Simulation summary

With r2SCAN meta-GGA, we obtain for NiS$_{2}$O$_{7}$ (No. 2) a magnetic moment of 0.20 μB per atom.